DFT results

| Formula | System | Theory | Remark | Vertical level above valence band of monoclinic HfO2 (charge 0 to -1) [eV] | Relaxation energy after the vertical transition (charge 0 to -1) [eV] | Mass-weighted displacement ΔQ between the charge states (0/-1) [amu^½ Å] |
|---|---|---|---|---|---|---|
| Al on Hf's site near the interface of monoclinic HfO2(001) on amorphous SiO2 | 0.6 Å into the monoclinic HfO2 from interface 2, at a site bonded to 7 O | HSE | one site in one model; this method missed its lab check | 3.03 | 1.96 | 3.8 |